* monoclinic CsKZnSn (space group P2_1/m), silicon at the tin position (Si_Sn), 1 in 8: PBEsol substitutional energy 0.6 eV
* hexagonal Pt2B (space group P6_3/mmc), lithium at the platinum position (Li_Pt), 1 in 16: PBEsol substitutional energy -0.7 eV
* orthorhombic Ta4NbV3C8 (space group Pmm2), germanium at the carbon position (Ge_C) (site 4 of 6), 1 in 16: SevenNet-l3i5 (machine-learned potential) substitutional energy 3.2 eV
* CaCuO2 (space group P4/mmm), Ni substituting for Cu, 1 in 8: LDA (remark: doubtful: it includes the strain energy of another functional's geometry) substitutional energy 0.0 eV
* orthorhombic Cd4Hg2S3Se3 (space group Pmm2), phosphorus at the selenium position (P_Se) (site 1 of 3), 1 in 6: LDA substitutional energy 2.0 eV
* omega-Ti, germanium substitutional (Ge_Ti) (14-fold site), 1 in 36: SOGGA11 (remark: doubtful: it includes the strain energy of another functional's geometry) substitutional energy -1.1 eV
* ilmenite ZnSnO3, ruthenium at the zinc position (Ru_Zn), 1 in 8: PBEsol substitutional energy 3.1 eV
* Fe5GaP (space group P4/mmm), Mn substituting for Fe (12-fold site), 1 in 20: HSE06 (remark: doubtful) substitutional energy 0.4 eV
* tetragonal CdZn3Se4 (space group P-4m2), phosphorus at the selenium position (P_Se) (next to 4 Zn), 1 in 16: r²SCAN substitutional energy 2.1 eV
* rhombohedral Mg2La3Al7 (space group R-3m), indium at the aluminum position (In_Al) (7-fold site), 1 in 28: PBEsol substitutional energy 0.0 eV
* monoclinic Ga4Al2P3Sb3 (space group Pm), boron at the gallium position (B_Ga) (next to 1 P and 3 Sb), 1 in 8: HSE06 substitutional energy 1.2 eV
* tetragonal BSi2P (space group I-42d), arsenic at the phosphorus position (As_P), 1 in 16: PET-MAD-S 1.6 (machine-learned potential) substitutional energy 0.5 eV
* tetragonal Ta4Mo5 (space group I4/mmm), niobium at the tantalum position (Nb_Ta), 1 in 12: PBEsol substitutional energy 0.1 eV
* L12 Ni3Fe (space group Pm-3m), Pb substituting for Ni, 1 in 24: r²SCAN (remark: doubtful: it includes the strain energy of another functional's geometry) substitutional energy 2.4 eV
* monoclinic Ga4Al4N7P (space group Pm), silicon at the aluminum position (Si_Al) (site 1 of 4), 1 in 8: r²SCAN+SOC (remark: doubtful: it includes the strain energy of another functional's geometry) substitutional energy 2.1 eV
* monoclinic Ag2Ga2S3Te (space group C2), tin at the gallium position (Sn_Ga), 1 in 8: LDA (remark: doubtful: it includes the strain energy of another functional's geometry) substitutional energy 1.4 eV
* rhombohedral TiTaC (space group R3m), zirconium at the tantalum position (Zr_Ta) (site 1 of 2), 1 in 8: r²SCAN substitutional energy 0.0 eV
* trigonal TlMnAlF6 (space group P312), chlorine at the fluorine position (Cl_F), 1 in 18: r²SCAN substitutional energy 2.2 eV
* chalcopyrite CuGaSe2 (space group I-42d), Na substituting for Ga, 1 in 10: r²SCAN substitutional energy 0.6 eV
* tetragonal Ca8BiSb5 (space group I-4), aluminum at the antimony position (Al_Sb) (site 1 of 2), 1 in 10: SCAN (remark: doubtful: it includes the strain energy of another functional's geometry) substitutional energy 1.9 eV
* orthorhombic BiSbOS2 (space group Cmme), nitrogen at the sulfur position (N_S) (4-fold site), 1 in 12: LDA (remark: doubtful: it includes the strain energy of another functional's geometry) substitutional energy 2.9 eV
* tetragonal Sn4BiTe5 (space group I4/m), iodine at the tellurium position (I_Te) (next to 1 Bi and 5 Sn), 1 in 15: PBEsol substitutional energy 0.2 eV
* monoclinic K2TeS3 (space group P2_1/c), antimony at the tellurium position (Sb_Te), 1 in 4: PET-OMat-S+D3(BJ) (machine-learned potential) substitutional energy 0.2 eV
* ullmannite-type IrBiSe, tin at the bismuth position (Sn_Bi), 1 in 8: MACE-MPA-0 (machine-learned potential) substitutional energy -0.2 eV